hexagonal lanthanum sesquioxide, Mn on the La site (Mn_{La}), charge -1, spin 5/2, about C3v symmetry, nucleus: La with 7 O at 2.39 to 2.73 Å, 5.83 Å from the atom with the most spin, mean of 3 alike / HSE06 hybrid DFT (remark: hardly checked against measurements for such a metal; the isotropic part lacks core polarization) / isotropic HFCC for lanthanum-139: 0.35 MHz / lanthanum-139 axial hyperfine parameter b (with A∥ = a + 2b): 0.11 MHz